Computed values

- Mn2Ba3O5 (C2/m): r2SCAN+U energy of formation -2.33 eV/atom
- OsSc3 (Pm-3n): r²SCAN largest atomic moment 0.39 μB, magnetisation 0.33 T, size of the spin polarisation at Fermi level 15 %, lead of parallel spins over the best other order 28.3 meV per magnetic atom
- CsCO2F (Cm): PBE0 calculated least direct gap 7.49 eV, density 2.98 g/cm³, energy above competing phases -22 meV/atom
- Cd4MgTeSe4 (I-4): r²SCAN volume 29.4 Å³/atom